Computed values

## ZrBr (R-3m)
r2SCAN + Boltzmann transport with electron-phonon scattering results
remark: this method missed its lab check; without dispersion, so weakly bound layers or chains may lie too far apart; its Fermi surface is small, so slight doping could change this greatly; it has a gap, or nearly one, in some functional, so may be no metal; may not be converged
phonon-limited resistivity at 295 K (along a): 404 μΩ cm
phonon-limited resistivity at 295 K (along c): 132000 μΩ cm
phonon-limited resistivity at 295 K (from the conductivity's mean over directions): 605 μΩ cm
electron mean free path at 295 K, as ρλ over the phonon-limited resistivity: 4.30 nm

## gaseous Mo(iPrCp), name: (isopropylcyclopentadienyl)molybdenum
binary-encounter-Bethe (BEB) theory on Hartree-Fock orbitals with an ωB97M-V threshold results
remark: not checked against measurements; Hartree-Fock's electronic state may differ from DFT's
peak total electron-impact ionization cross section: 24.1 Å²
electron energy at the peak of the ionization cross section: 70 eV

## (0001) surface of β-Si$_{3}$N$_{4}$ bearing 6.0 NH$_{2}$ and 6.0 NH per square nanometer, band of the rock of CH3 bonded to N (mixed with the antisymmetric deformation of CH3 bonded to N; the highest in wavenumber of 4 such; one mode per cell) at the reacting site after the step N-H* + SiMe3(NMe2) → N-SiMe2(NMe2)* + CH4, 1.5 nm² supercell
DFT (PBEsol) results
remark: not checked against measurements; the product may have lower forms; rough, from few k-points
infrared intensity (per cell, summed over both in-plane directions): 53 km/mol

## W(110) (clean surface), reaction Mo(NtBu)2(NMe2)2 → Mo(NtBu)2(NMe2)* + NMe2* (Mo(NtBu)2(NMe2)2 = bis(tert-butylimido)bis(dimethylamido)molybdenum) at a full inhibitor layer of trimethoxy(propyl)silane (bound by Si(nPr)(OMe)3 → SiC5H13O2* + CH2O* + ½ H2; 2.0 per nm²), less one molecule per cell,, 1.48 nm² surface unit cell
r2SCAN+rVV10 results
remark: not checked against measurements; a higher saddle may lie on the way; an unconfirmed saddle; the reference layer relaxed to a lower form
transition-state energy (relative to the separated reactants): -1.49 eV
activation barrier (from the adsorbed state): 0.46 eV
shift of the transition-state energy by the inhibitor (inhibited less uninhibited surface, each at its best site): 3.95 eV

## isolated neutral Li–Kr atom pair, energies in the center-of-mass system, collision at zero impact parameter, lowest state found
scalar-relativistic r2SCAN results
remark: not checked against measurements
distance of closest approach (at 1 eV): 1.961 Å
distance of closest approach (at 3 eV): 1.663 Å
distance of closest approach (at 10 eV): 1.344 Å
distance of closest approach (at 30 eV): 1.039 Å
distance of closest approach (at 100 eV): 0.710 Å
distance of closest approach (at 300 eV): 0.4883 Å

## interstitial H in the near-interface region of the Al$_{2}$O$_{3}$/GaN(0001) system, 5.1 Å into the amorphous Al2O3 from interface 1, the Ga face, (0001), of GaN against Al2O3, bonded to 1 O at charge +1, bonded to 1 Al at charge -1, Fermi level at the VBM of GaN, against H2 molecules
hybrid DFT (HSE06) results
remark: one site in one model; not checked against measurements
formation energy (charge -1): 3.50 eV

## the aqueous equilibrium [Ga(H2O)6]³⁺ + C2H2N3⁻ ⇌ [Ga(C2H3N3)(OH)(H2O)4]²⁺ + H2O, ligand, in any protonation state: 1,2,3-triazole
PBE0-D3(BJ)/SMD//B3LYP-D4 with no outer waters results
remark: the same calculation in ωB97M-V/SMD missed its lab check; the method's mean absolute error on like measurements is 8.8 log units
log10 of the binding constant at 25 °C: 18.9

## adsorbate-free Cu(111) surface, ordered monolayer of the phosphonic acid C12H11O3P (R-PO(OH)2 → RPO3H* + ½ H2, R = biphenyl-4-yl)
BEEF-vdW on rev-vdW-DF2 geometries results
remark: this kind of calculation missed its lab check
packing density with the lowest energy per molecule (out of 3.64, 4.55 and 5.21): 3.64 molecules/nm²

## gaseous Rh(N2), name: (dinitrogen)rhodium
ωB97M-V//ωB97X-D3(BJ) results
ground-state spin multiplicity: 2

## wurtzite ZnO (P6$_{3}$mc), defect pair of a substitutional fluorine impurity at the oxygen site and a zinc vacancy, lowest-energy structure taken separately for each charge
hybrid DFT (HSE06) results
remark: not checked against measurements
change in formation energy at a hydrostatic volume change of -1.5% (charge +1, Fermi level at the valence band top): 108 meV
change in formation energy at a hydrostatic volume change of +1.5% (charge +1, Fermi level at the valence band top): -126 meV
change in formation energy at -2% biaxial strain in the (001) plane (charge +1, Fermi level at the valence band top): 177 meV
change in formation energy at +2% biaxial strain in the (001) plane (charge +1, Fermi level at the valence band top): -263 meV
change in formation energy at -1% strain under uniaxial stress along [100] in the most favourable orientation (charge +1, Fermi level at the valence band top): 39 meV
change in formation energy at +1% strain under uniaxial stress along [100] in the most favourable orientation (charge +1, Fermi level at the valence band top): -21 meV

## gaseous Cr(CO)5, name: pentacarbonylchromium
B2GP-PLYP-D3(BJ)//ωB97X-D3(BJ) results
remark: not checked against measurements; the double hybrid and the other functionals disagree; spin-contaminated
vertical electron affinity: 0.99 eV

## the gas-phase dissociation Ti(GeH3)Cl3⁻ → Ti(GeH3)Cl2⁻ + Cl
ωB97M-V//ωB97X-D3(BJ) results
remark: not checked against measurements
dissociation energy at 0 K: 4.58 eV